DFT results

Task: estimate the HSE06 on r²SCAN geometries result for an O atom (bonded to 2 Ga and 1 Zn; 3.83 Å from the defect) at an O vacancy (charge 0; the missing O was bonded to 2 Ga and 2 Zn; nearest metals Ga at 1.2 Å, Ga at 1.6 Å, Zn at 2.4 Å, Zn at 2.4 Å and Zn at 3.4 Å) in amorphous gallium-zinc oxide (1:1 Ga:Zn) (remark: such values missed their lab check; a learned potential made the glass).
Answer: ¹⁷O quadrupole coupling constant (C_Q) 5.42 MHz

Task: estimate the DFT-PBEsol result for B on Ge's site next to Si on Ge's site in diamond-cubic Ge (Fd-3m) (at the measured lattice, charge -1, C3v symmetry, local vibrational mode: the highest of 4, mainly a stretch of Si-B).
Answer: ω_harm (64-site cell, 1 k-point) 592 1/cm